Relaxed structures from a DFT study of N on O's site near the interface of SiO2 on Si(001)

They can include metastable forms and reference structures, such as a clean host or a free molecule. Learned potentials proposed many of the starting structures, and made any amorphous part.

A periodic cell (H6NO85Si166, charge +1, net moment 2 μB), relaxed in r2SCAN:
258
Lattice="12.1738 0 0 0 12.1738 0 -0.3008 0.1299 29.8115" pbc="T T T"
O 0.979 8.324 0.008
O 5.981 6.074 0.106
Si 9.372 11.252 0.095
O 3.817 1.394 0.222
Si 2.475 8.944 0.4
Si 2.264 0.934 0.525
O 10.422 10.083 0.469
Si 4.491 5.56 0.632
Si 11.736 7.674 0.624
Si 7.124 10.571 0.617
Si 5.299 1.926 0.693
Si 11.911 3.913 0.723
Si 7.472 6.621 0.663
Si 9.561 3.283 0.885
O 9.894 0.299 1.009
Si 2.329 10.986 1.681
Si 3.528 7.341 1.838
Si 6.122 0.079 1.922
Si 1.115 2.44 1.949
Si 7.21 8.594 1.927
Si 10.91 9.433 1.916
Si 8.419 4.966 2.031
Si 12.109 5.867 1.99
Si 4.825 3.741 2.072
Si 9.668 1.391 2.21
Si 4.181 11.562 3.141
Si 5.337 8.012 3.241
Si 0.52 10.415 3.156
Si 2.924 3.14 3.312
Si 1.77 6.64 3.261
Si 9.046 9.092 3.325
Si 7.812 0.686 3.43
Si 11.583 1.783 3.447
Si 6.649 4.285 3.409
Si 10.251 5.552 3.386
Si 1.129 8.551 4.549
Si 3.553 1.219 4.566
Si 5.996 6.178 4.647
Si 4.758 9.806 4.632
Si 10.879 3.677 4.699
Si 2.365 4.913 4.729
Si 8.449 10.96 4.671
Si -0.044 12.109 4.721
Si 7.211 2.479 4.788
Si 9.654 7.343 4.761
Si 1.783 0.608 6.017
Si 5.337 1.836 6.023
Si 4.204 5.527 6.041
Si 11.524 7.971 6.02
Si 2.935 9.158 5.974
Si 6.6 10.37 6.012
Si 10.265 11.557 6.047
Si 9.066 3.072 6.082
Si 0.522 4.305 6.052
Si 7.804 6.735 6.062
Si 9.671 1.228 7.404
Si 1.143 2.451 7.373
Si 4.777 3.674 7.388
Si 8.429 4.902 7.418
Si -0.074 6.136 7.397
Si 3.568 7.353 7.382
Si 7.205 8.56 7.413
Si 10.881 9.756 7.422
Si 2.361 10.966 7.387
Si 5.989 12.196 7.384
Si 7.822 0.639 8.739
Si 11.493 1.857 8.748
Si 2.957 3.075 8.744
Si 6.601 4.272 8.763
Si 10.27 5.52 8.753
Si 1.754 6.725 8.751
Si 5.389 7.938 8.771
Si 9.043 9.146 8.775
Si 0.531 10.395 8.761
Si 4.173 11.575 8.752
Si -0.076 0.052 10.122
Si 3.562 1.245 10.101
Si 7.231 2.458 10.121
Si 10.895 3.692 10.113
Si 2.369 4.896 10.116
Si 5.984 6.092 10.137
Si 9.633 7.305 10.137
Si 1.123 8.547 10.095
Si 4.784 9.766 10.122
Si 8.434 10.998 10.106
Si 2.946 9.136 11.45
Si 1.742 0.661 11.488
Si 5.39 1.846 11.454
Si 9.06 3.103 11.472
Si 0.567 4.276 11.478
Si 4.17 5.491 11.525
Si 7.813 6.679 11.514
Si 11.476 7.925 11.46
Si 6.607 10.398 11.469
Si 10.254 11.629 11.461
Si 9.675 1.298 12.83
Si -0.037 6.102 12.813
Si 7.182 8.548 12.793
Si 10.827 9.766 12.767
Si 2.33 10.961 12.774
Si 5.993 12.225 12.838
Si 1.184 2.483 12.899
Si 4.805 3.637 12.86
Si 8.44 4.864 12.924
Si 3.53 7.343 12.858
Si 8.986 9.2 14.129
Si 0.491 10.323 14.095
Si 4.134 11.552 14.141
Si 7.824 0.752 14.173
Si 11.491 1.905 14.217
Si 10.354 5.511 14.194
Si 5.37 7.977 14.18
Si 3.048 3.009 14.296
Si 6.579 4.224 14.293
Si 1.735 6.69 14.262
Si 9.717 7.403 15.439
Si 8.361 11.066 15.445
Si -0.108 12.153 15.42
Si 5.973 6.161 15.502
Si 3.586 1.1 15.64
Si 10.919 3.714 15.644
Si 2.505 4.885 15.614
Si 1.045 8.543 15.56
Si 4.768 9.783 15.559
Si 7.146 2.392 15.769
Si 7.942 6.595 16.673
Si 10.272 11.444 16.732
Si 1.763 0.104 16.815
Si 2.822 9.352 16.837
Si 6.432 10.932 16.794
Si 8.892 3.556 16.908
Si 0.675 4.327 16.94
Si 11.245 8.466 16.904
Si 5.528 1.051 17.021
Si 4.305 5.57 17.035
O 8.294 5.068 17.144
O 10.731 9.963 17.26
O 2.313 10.822 17.331
O 0.404 5.794 17.593
H 4.796 4.341 17.728
H 10.029 0.158 17.899
O 7.845 7.633 17.924
O 1.235 0.769 18.201
O 1.007 3.356 18.21
O 3.058 8.418 18.173
O 6.883 10.165 18.185
O 9.249 3.108 18.442
O 11.347 7.849 18.408
Si 4.137 7.299 18.674
Si 11.724 6.348 18.85
Si 7.023 8.683 18.832
O 10.388 5.468 18.991
O 5.529 8.082 18.965
Si 1.556 2.093 19.056
Si 4.582 1.359 19.221
O 3.168 2.196 19.229
Si 9.682 4.156 19.614
O 4.31 12.039 19.831
O 3.712 6.716 20.149
O 5.58 2.178 20.199
O 0.448 6.333 20.171
O 7.823 8.825 20.221
O 8.404 4.657 20.435
O 0.77 1.965 20.463
O 10.768 3.432 20.527
H 2.118 11.025 20.615
O 6.069 5.729 20.801
O 7.965 1.468 21.004
H 2.409 8.004 21.121
Si 3.451 11.397 21.081
O 10.557 0.893 21.159
Si 11.528 2.197 21.21
O 8.71 11.153 21.156
Si 4.703 6.355 21.405
Si 6.54 2.042 21.496
Si 7.271 4.933 21.53
Si 9.067 0.469 21.647
Si 8.113 9.705 21.551
Si 0.547 6.943 21.663
O 4.199 10.092 21.678
O 1.711 8.054 21.781
O 11.311 7.63 22.035
O 6.739 3.521 22.122
O 5.059 7.702 22.212
O 3.351 0.339 22.252
O 4.008 5.236 22.335
O 6.713 9.827 22.336
O 9.186 9.018 22.523
O 5.866 1.078 22.621
O 0.795 5.677 22.641
Si 5.226 9.262 22.599
O 11.795 2.648 22.742
O 7.78 5.844 22.77
Si 4.356 1.135 23.23
O 3.901 2.68 23.187
O 9.966 4.554 23.203
Si 10.392 8.221 23.21
O 8.906 0.633 23.255
Si 3.88 4.227 23.596
Si 11.012 3.515 23.866
Si 8.96 5.642 23.86
O 9.754 7.024 24.106
Si 1.086 5.319 24.181
O 11.294 9.137 24.203
O 4.969 9.433 24.199
N 11.32 0.212 24.326
O 2.462 4.506 24.307
Si 9.797 0.94 24.566
O 4.308 0.467 24.714
O -0.09 4.347 24.744
O 5.052 4.5 24.689
O 10.128 2.513 24.774
O 1.157 6.688 25.024
O 1.776 11.979 25.006
O 4.818 7.043 25.116
O 8.397 5.1 25.266
Si 5.44 8.498 25.442
O 7.069 8.487 25.582
Si 0.271 12.182 25.572
Si 3.156 0.114 25.799
Si 11.18 9.387 25.805
O 9.013 0.432 25.866
Si 4.96 5.619 25.856
O 9.588 9.434 26.075
O -0.266 10.782 26.244
O 0.365 1.35 26.528
Si 1.133 7.406 26.468
O 2.269 8.562 26.497
O 11.877 8.165 26.629
Si 8.076 9.253 26.601
Si 7.756 5.06 26.738
O 2.963 1.414 26.76
O 3.692 5.272 26.776
O 6.293 5.744 26.751
O 7.445 10.73 26.828
O 3.388 11.025 26.781
O 4.837 8.946 26.883
O 7.456 3.537 27.173
Si 8.262 12.082 27.173
Si 3.355 9.484 27.261
Si 1.59 1.952 27.442
O 1.762 3.573 27.61
O 1.398 6.24 27.586
O 7.257 1.018 27.767
Si 2.483 5.032 27.804
O 8.742 5.845 27.766
O 8.185 8.45 27.999
O 9.327 11.731 28.344
Si 7.282 2.505 28.393
Si 8.748 7.137 28.775
O 1.276 1.235 28.871
O 3.042 9.366 28.852
H -0.151 4.283 29.13
O 5.892 2.615 29.239
H 6.027 10.481 29.193
O 8.557 2.788 29.343
O 3.154 5.173 29.279
O 10.277 7.409 29.318

A periodic cell (H6NO85Si166, charge -1), relaxed in r2SCAN:
258
Lattice="12.1738 0 0 0 12.1738 0 -0.3008 0.1299 29.8115" pbc="T T T"
O 0.987 8.325 -0.002
O 5.988 6.072 0.102
Si 9.387 11.27 0.065
O 3.825 1.393 0.222
Si 2.483 8.953 0.382
O 10.432 10.097 0.447
Si 2.269 0.932 0.513
Si 4.496 5.55 0.623
Si 11.747 7.677 0.618
Si 7.14 10.578 0.6
Si 5.3 1.934 0.698
Si 11.924 3.916 0.721
Si 7.479 6.623 0.654
Si 9.573 3.29 0.885
O 9.901 0.302 1.007
Si 2.338 10.989 1.66
Si 3.535 7.344 1.81
Si 6.134 0.084 1.907
Si 1.129 2.438 1.937
Si 7.221 8.601 1.911
Si 10.919 9.444 1.891
Si 8.43 4.975 2.028
Si 12.12 5.874 1.979
Si 4.832 3.745 2.072
Si 9.68 1.397 2.204
Si 0.529 10.424 3.142
Si 4.189 11.567 3.129
Si 5.343 8.017 3.224
Si 2.928 3.147 3.31
Si 1.784 6.647 3.251
Si 9.056 9.104 3.311
Si 7.82 0.695 3.421
Si 11.597 1.79 3.44
Si 6.659 4.293 3.404
Si 10.263 5.562 3.379
Si 1.138 8.559 4.53
Si 3.56 1.225 4.551
Si 6.008 6.19 4.634
Si 4.766 9.812 4.615
Si 10.89 3.686 4.686
Si 2.378 4.925 4.718
Si 9.667 7.356 4.747
Si 8.457 10.968 4.658
Si -0.033 12.114 4.71
Si 7.22 2.488 4.779
Si 1.794 0.615 6.009
Si 5.346 1.842 6.012
Si 0.534 4.315 6.042
Si 4.217 5.539 6.033
Si 11.536 7.981 6.01
Si 2.943 9.166 5.962
Si 6.608 10.377 6.001
Si 10.276 11.565 6.037
Si 9.078 3.08 6.072
Si 7.816 6.748 6.051
Si 9.683 1.236 7.392
Si 1.157 2.462 7.362
Si 4.79 3.685 7.376
Si 8.442 4.913 7.406
Si -0.061 6.145 7.386
Si 3.579 7.365 7.372
Si 7.218 8.57 7.404
Si 10.892 9.765 7.412
Si 2.371 10.974 7.375
Si 5.999 12.203 7.372
Si 7.835 0.648 8.73
Si 11.507 1.866 8.739
Si 2.97 3.088 8.735
Si 10.282 5.532 8.745
Si 1.766 6.736 8.743
Si 4.185 11.582 8.744
Si 6.613 4.282 8.754
Si 5.4 7.95 8.763
Si 9.055 9.156 8.769
Si 0.543 10.403 8.754
Si -0.063 0.063 10.116
Si 3.574 1.256 10.091
Si 7.244 2.469 10.112
Si 10.909 3.702 10.103
Si 2.384 4.909 10.11
Si 5.997 6.103 10.13
Si 9.648 7.315 10.132
Si 1.135 8.559 10.091
Si 4.797 9.776 10.117
Si 8.447 11.009 10.1
Si 5.403 1.857 11.449
Si 2.96 9.146 11.444
Si 1.758 0.671 11.482
Si 9.074 3.113 11.466
Si 0.578 4.288 11.472
Si 4.181 5.504 11.521
Si 7.825 6.69 11.508
Si 11.489 7.936 11.456
Si 6.622 10.409 11.465
Si 10.27 11.638 11.458
Si 6.007 0.063 12.835
Si 9.69 1.31 12.828
Si -0.024 6.113 12.812
Si 7.2 8.56 12.791
Si 10.842 9.776 12.769
Si 2.345 10.971 12.771
Si 1.198 2.495 12.894
Si 4.818 3.648 12.857
Si 8.456 4.875 12.919
Si 3.543 7.356 12.858
Si 9.001 9.21 14.126
Si 0.511 10.333 14.09
Si 4.151 11.563 14.14
Si 7.839 0.764 14.173
Si 11.507 1.92 14.218
Si 10.364 5.527 14.19
Si 5.386 7.99 14.171
Si 3.058 3.023 14.295
Si 6.594 4.235 14.288
Si 1.747 6.702 14.256
Si 9.731 7.415 15.447
Si 8.378 11.078 15.446
Si -0.09 12.164 15.416
Si 5.991 6.176 15.495
Si 3.599 1.111 15.639
Si 10.936 3.735 15.645
Si 2.514 4.9 15.617
Si 1.066 8.555 15.563
Si 4.788 9.793 15.56
Si 7.166 2.407 15.77
Si 7.952 6.612 16.668
Si 10.293 11.453 16.726
Si 1.779 0.11 16.814
Si 2.846 9.357 16.832
Si 6.451 10.94 16.794
Si 8.911 3.577 16.911
Si 11.269 8.473 16.897
Si 5.545 1.061 17.016
Si 0.691 4.34 16.952
Si 4.32 5.592 17.022
O 8.308 5.087 17.145
O 10.752 9.972 17.255
O 2.332 10.828 17.326
O 0.432 5.796 17.633
H 4.812 4.358 17.708
H 10.051 0.167 17.893
O 7.85 7.649 17.921
O 1.242 0.761 18.204
O 1.021 3.344 18.2
O 3.079 8.429 18.172
O 6.896 10.176 18.189
O 9.278 3.137 18.441
O 11.378 7.867 18.406
Si 4.153 7.304 18.678
Si 7.037 8.695 18.844
Si 11.751 6.374 18.881
O 10.408 5.503 19.024
O 5.542 8.097 18.979
Si 1.56 2.087 19.062
Si 4.594 1.36 19.217
O 3.175 2.184 19.22
Si 9.706 4.175 19.629
O 4.325 12.026 19.805
O 3.742 6.649 20.108
O 5.581 2.176 20.199
O 0.479 6.399 20.198
O 7.856 8.837 20.221
O 8.417 4.657 20.442
O 0.78 1.964 20.466
O 10.806 3.446 20.514
H 2.148 10.996 20.601
O 6.072 5.703 20.824
O 7.957 1.424 20.957
O 10.558 0.915 21.144
Si 3.478 11.402 21.069
Si 11.538 2.205 21.23
O 8.758 11.147 21.176
Si 4.695 6.348 21.398
Si 6.557 2.015 21.49
Si 7.282 4.914 21.545
H 1.839 8.78 21.598
Si 8.146 9.709 21.565
Si 9.08 0.479 21.673
Si 0.561 6.924 21.726
O 4.2 10.103 21.703
O 11.322 7.639 22.042
O 1.821 7.903 21.986
O 6.768 3.49 22.12
O 3.342 0.367 22.203
O 5.077 7.704 22.178
O 6.725 9.831 22.316
O 3.999 5.247 22.35
O 9.197 9.002 22.545
O 5.858 1.051 22.599
Si 5.246 9.253 22.594
O 11.813 2.681 22.74
O 0.782 5.63 22.657
O 7.79 5.823 22.783
O 8.871 0.709 23.245
Si 4.35 1.132 23.212
O 3.924 2.684 23.163
O 9.991 4.553 23.214
Si 10.411 8.218 23.245
Si 3.879 4.222 23.598
Si 10.996 3.47 23.901
Si 8.978 5.625 23.869
O 9.758 7.012 24.116
Si 1.073 5.268 24.203
O 11.342 9.089 24.234
O 4.998 9.415 24.194
O 2.458 4.465 24.31
N 11.222 12.248 24.348
Si 9.843 0.889 24.567
O 4.276 0.447 24.679
O 5.05 4.492 24.692
O 10.076 2.513 24.783
O -0.097 4.31 24.778
O 1.736 11.986 24.936
O 1.159 6.639 25.037
O 4.865 7.035 25.118
O 8.394 5.098 25.274
Si 5.474 8.496 25.448
Si 0.186 12.138 25.49
O 7.101 8.499 25.587
Si 3.094 12.262 25.745
O 8.879 0.534 25.844
Si 11.242 9.411 25.834
Si 4.967 5.609 25.862
O 9.633 9.464 26.09
O -0.102 10.707 26.334
O 0.352 1.303 26.515
Si 1.12 7.363 26.479
O 2.287 8.488 26.501
O 11.871 8.119 26.642
Si 8.122 9.27 26.599
O 2.951 1.371 26.743
Si 7.761 5.034 26.744
O 3.356 10.985 26.709
O 3.687 5.275 26.769
O 6.294 5.712 26.771
O 4.843 8.942 26.877
O 7.46 10.726 26.854
O 7.463 3.508 27.174
Si 3.344 9.464 27.231
Si 8.249 12.112 27.157
Si 1.564 1.904 27.406
O 1.775 3.534 27.595
O 1.385 6.194 27.6
O 7.224 0.989 27.847
Si 2.481 4.993 27.797
O 8.744 5.818 27.779
O 8.215 8.438 27.987
O 9.34 11.767 28.322
Si 7.277 2.497 28.409
Si 8.76 7.126 28.767
O 3.043 9.376 28.831
O 1.277 1.226 28.868
H -0.142 4.285 29.127
H 6.027 10.481 29.189
O 5.891 2.654 29.258
O 3.169 5.141 29.271
O 10.285 7.392 29.322
O 8.556 2.796 29.354

A periodic cell (H6NO85Si166, net moment 1 μB), relaxed in r2SCAN:
258
Lattice="12.1738 0 0 0 12.1738 0 -0.3008 0.1299 29.8115" pbc="T T T"
O 0.987 8.327 0.005
O 5.989 6.075 0.106
Si 9.383 11.264 0.08
O 3.826 1.396 0.226
Si 2.483 8.952 0.393
Si 2.271 0.937 0.521
O 10.43 10.092 0.459
Si 4.498 5.558 0.628
Si 11.745 7.678 0.622
Si 7.136 10.578 0.609
Si 5.304 1.934 0.697
Si 11.921 3.917 0.723
Si 7.48 6.625 0.659
Si 9.571 3.289 0.886
O 9.902 0.302 1.01
Si 2.337 10.991 1.674
Si 3.535 7.345 1.827
Si 6.132 0.084 1.916
Si 1.126 2.442 1.946
Si 7.219 8.601 1.919
Si 10.918 9.441 1.905
Si 8.428 4.973 2.03
Si 12.118 5.873 1.986
Si 4.832 3.747 2.074
Si 9.677 1.397 2.209
Si 4.189 11.567 3.137
Si 5.344 8.017 3.234
Si 0.527 10.421 3.151
Si 2.93 3.146 3.313
Si 1.781 6.646 3.258
Si 9.054 9.1 3.319
Si 7.82 0.693 3.427
Si 11.593 1.789 3.445
Si 6.658 4.292 3.408
Si 10.261 5.56 3.384
Si 1.137 8.557 4.541
Si 3.56 1.224 4.561
Si 6.005 6.187 4.642
Si 4.765 9.811 4.625
Si 10.887 3.684 4.695
Si 2.374 4.921 4.726
Si 8.456 10.966 4.666
Si -0.036 12.114 4.718
Si 7.219 2.486 4.785
Si 9.664 7.352 4.755
Si 1.791 0.614 6.015
Si 5.345 1.841 6.019
Si 0.53 4.312 6.049
Si 4.213 5.535 6.038
Si 11.533 7.978 6.017
Si 2.942 9.165 5.97
Si 6.607 10.375 6.008
Si 10.273 11.563 6.044
Si 9.075 3.078 6.079
Si 7.814 6.744 6.058
Si 9.679 1.234 7.4
Si 1.152 2.458 7.37
Si 4.786 3.682 7.384
Si 8.438 4.91 7.414
Si -0.066 6.143 7.393
Si 3.576 7.361 7.378
Si 7.214 8.567 7.41
Si 10.889 9.762 7.419
Si 2.369 10.972 7.383
Si 5.997 12.201 7.38
Si 7.831 0.645 8.736
Si 11.503 1.863 8.746
Si 2.966 3.083 8.741
Si 1.762 6.732 8.749
Si 4.182 11.58 8.75
Si 6.609 4.279 8.76
Si 10.278 5.528 8.751
Si 5.397 7.945 8.768
Si 9.051 9.152 8.773
Si 0.539 10.4 8.759
Si -0.067 0.059 10.121
Si 3.57 1.252 10.097
Si 7.24 2.465 10.118
Si 10.904 3.699 10.11
Si 2.378 4.904 10.114
Si 5.993 6.099 10.135
Si 9.643 7.311 10.137
Si 1.131 8.554 10.095
Si 4.793 9.772 10.12
Si 8.443 11.004 10.105
Si 2.955 9.142 11.448
Si 1.753 0.667 11.487
Si 5.399 1.853 11.453
Si 9.068 3.11 11.471
Si 0.574 4.283 11.477
Si 4.177 5.5 11.524
Si 7.821 6.685 11.513
Si 11.485 7.931 11.461
Si 6.617 10.403 11.468
Si 10.264 11.633 11.461
Si 6.002 0.056 12.836
Si 9.684 1.304 12.828
Si -0.028 6.108 12.816
Si 7.192 8.555 12.794
Si 10.837 9.771 12.771
Si 2.34 10.966 12.774
Si 1.193 2.49 12.898
Si 4.813 3.644 12.859
Si 8.448 4.871 12.924
Si 3.538 7.351 12.86
Si 8.995 9.204 14.13
Si 0.504 10.328 14.095
Si 4.145 11.559 14.141
Si 7.833 0.756 14.171
Si 11.5 1.911 14.217
Si 10.36 5.518 14.193
Si 5.378 7.984 14.177
Si 3.056 3.017 14.297
Si 6.585 4.232 14.293
Si 1.743 6.698 14.262
Si 9.726 7.408 15.445
Si 8.372 11.073 15.446
Si -0.097 12.158 15.42
Si 5.981 6.171 15.504
Si 3.596 1.106 15.64
Si 10.926 3.721 15.644
Si 2.512 4.893 15.617
Si 1.058 8.55 15.566
Si 4.78 9.79 15.561
Si 7.153 2.397 15.765
Si 7.949 6.602 16.672
Si 10.285 11.448 16.731
Si 1.774 0.109 16.815
Si 2.837 9.358 16.835
Si 6.445 10.936 16.794
Si 8.896 3.561 16.905
Si 0.682 4.331 16.94
Si 11.258 8.469 16.903
Si 5.538 1.055 17.02
Si 4.313 5.579 17.036
O 8.293 5.072 17.138
O 10.74 9.966 17.26
O 2.326 10.828 17.33
O 0.412 5.795 17.6
H 4.807 4.35 17.727
H 10.043 0.163 17.897
O 7.856 7.637 17.928
O 1.242 0.77 18.201
O 1.018 3.354 18.203
O 3.076 8.427 18.175
O 6.895 10.168 18.185
O 9.249 3.113 18.437
O 11.36 7.853 18.409
Si 4.153 7.307 18.679
Si 7.04 8.689 18.84
Si 11.724 6.35 18.852
O 10.381 5.476 18.977
O 5.546 8.087 18.976
Si 1.562 2.094 19.058
Si 4.59 1.361 19.221
O 3.175 2.195 19.223
Si 9.688 4.16 19.61
O 4.32 12.036 19.821
O 5.583 2.182 20.199
O 0.437 6.324 20.18
O 3.724 6.72 20.151
O 7.846 8.836 20.224
O 8.412 4.657 20.436
O 0.779 1.971 20.463
O 10.789 3.443 20.505
H 2.137 11.01 20.606
O 6.077 5.725 20.805
O 7.966 1.46 20.985
H 2.414 7.974 21.112
Si 3.463 11.397 21.076
O 10.561 0.913 21.152
Si 11.536 2.21 21.215
O 8.73 11.162 21.161
Si 4.715 6.358 21.411
Si 6.549 2.035 21.494
Si 7.28 4.928 21.535
Si 8.139 9.715 21.559
Si 9.077 0.483 21.661
Si 0.547 6.936 21.673
O 4.222 10.104 21.685
O 1.712 8.049 21.766
O 6.749 3.515 22.12
O 11.316 7.621 22.054
O 3.352 0.352 22.231
O 5.072 7.708 22.21
O 4.014 5.245 22.343
O 6.734 9.826 22.339
O 9.21 9.028 22.531
O 5.867 1.071 22.611
O 0.811 5.672 22.645
Si 5.247 9.268 22.603
O 11.805 2.686 22.732
O 7.784 5.842 22.772
Si 4.357 1.135 23.222
O 3.916 2.685 23.176
O 9.982 4.574 23.206
Si 10.407 8.227 23.234
O 8.895 0.673 23.252
Si 3.886 4.227 23.598
Si 11.006 3.508 23.877
Si 8.967 5.646 23.864
O 9.742 7.035 24.119
Si 1.087 5.306 24.187
O 11.325 9.117 24.226
O 4.99 9.433 24.203
N 11.283 0.161 24.335
O 2.466 4.493 24.308
Si 9.834 0.925 24.564
O 4.298 0.463 24.7
O 5.056 4.502 24.692
O 10.101 2.528 24.769
O -0.09 4.344 24.754
O 1.168 6.673 25.031
O 1.762 11.987 24.974
O 4.846 7.046 25.12
O 8.392 5.105 25.266
Si 5.463 8.503 25.45
Si 0.234 12.166 25.528
O 7.09 8.497 25.589
Si 11.218 9.402 25.827
Si 3.131 12.279 25.775
O 8.959 0.494 25.857
Si 4.967 5.62 25.86
O 9.617 9.456 26.088
O -0.178 10.749 26.298
O 0.364 1.329 26.525
Si 1.133 7.388 26.476
O 2.283 8.53 26.505
O 11.88 8.144 26.642
Si 8.105 9.269 26.602
Si 7.76 5.053 26.74
O 3.379 11.01 26.749
O 2.963 1.397 26.756
O 3.692 5.277 26.773
O 6.296 5.734 26.765
O 7.46 10.737 26.839
O 4.846 8.948 26.886
O 7.464 3.529 27.175
Si 3.356 9.48 27.25
Si 8.264 12.105 27.163
Si 1.581 1.931 27.425
O 1.773 3.556 27.605
O 1.395 6.22 27.595
O 7.246 1.009 27.806
Si 2.486 5.015 27.801
O 8.747 5.84 27.768
O 8.204 8.452 27.998
O 9.338 11.754 28.334
Si 7.284 2.506 28.401
Si 8.758 7.137 28.771
O 3.048 9.377 28.846
O 1.281 1.235 28.873
H -0.141 4.286 29.13
H 6.031 10.485 29.191
O 5.896 2.639 29.25
O 8.561 2.796 29.349
O 3.166 5.159 29.276
O 10.285 7.404 29.321
